With r2SCAN+D3(BJ)-ATM, we obtain for Ti2Al (P-62m) a density of states within about 0.2 eV of the Fermi energy of 0.586 states/eV per atom.

Calculations on an Al4CoRhRu2(11-20) slab (R3m, No. 160) (film 4.2 angstroms in thickness) with r²SCAN yield a density of states within about 0.2 eV of the Fermi energy of 0.654 states/eV per atom, a spin polarization ratio near the Fermi energy of -20.85 % and a largest on-site spin moment of 1.737 μB.

With r2SCAN+rVV10, we obtain for the (010) surface of Co3PdNi (Cmcm) (11.2 Å film) a density of states within about 0.2 eV of the Fermi energy of 0.749 states/eV per atom, a spin polarization ratio near the Fermi energy of -62.07 % and a largest on-site spin moment of 2.026 μB.

Calculations on Ga2PdRu (P4/mmm, No. 123) with HSE yield a density of states within about 0.2 eV of the Fermi energy of 0.176 states/eV per atom and a mean Fermi speed of 9.661 10⁵ m/s.

With r²SCAN, we obtain for the (10-10) surface of PdAuIn2 (P-3m1) (10.9 Å film) a density of states within about 0.2 eV of the Fermi energy of 0.452 states/eV per atom.

With r2SCAN-L, we obtain for an Au4Pd2Ca(101) slab (I4/mmm, No. 139) (film 12.7 angstroms in thickness) (remark: doubtful) a density of states within about 0.2 eV of the Fermi energy of 0.307 states/eV per atom.

Calculations on RhIrBaB2 (I-4m2, No. 119) with r²SCAN yield a density of states within about 0.2 eV of the Fermi energy of 0.224 states/eV per atom.

With r2SCAN+SOC, we obtain for an InAu3Sb2(100) slab (I4/mmm, No. 139) (film 5.9 angstroms in thickness) (remark: doubtful) a density of states within about 0.2 eV of the Fermi energy of 0.447 states/eV per atom.